Simulation summary

Q: What does r²SCAN give for an O atom (of a hydroxyl; neighbours Ga at 1.93 Å (which has 4 O), Zn at 2.03 Å (5 O); H at 0.968 Å; 0.97 Å from the defect) at interstitial H (charge -1; as a hydroxyl; nearest metals Ga at 2.4 Å, Zn at 2.5 Å, In at 3.1 Å, Ga at 3.4 Å and Zn at 3.6 Å) in InGaZnO4 (amorphous, low density, 5.53 g/cm³) (remark: not checked against measurements; a learned potential made the glass; metals trap two of the electrons, and in HSE06 such forms are almost never as stable as charge +1; includes a lasting rearrangement of the glass; without the cell's charged background, about 0.2 eV higher per unit of positive charge; with the core hole its sign may differ)?
A: The ΔE_B(O 1s, initial state) with respect to the pristine-film O average is 1.13 eV and the defect-induced initial-state shift in the O 1s binding energy of the same atom is 1.62 eV.